With r2SCAN+rVV10, we obtain for the etch step (*O)Si(CH3)3 + HF(g) + MeOH(g) → (*O)SiF(CH3)2 + CH3OH(g) + CH4(g) (HF replacing CH3, with MeOH as the proton's relay) on α-cristobalite SiO2(101) with 2.4 OSiMe3 and 2.4 OH per nm² (1.63 nm² cell) (remark: not checked against measurements; a better way to the gas may need less) a total desorption energy of both gaseous products of 0.95 eV.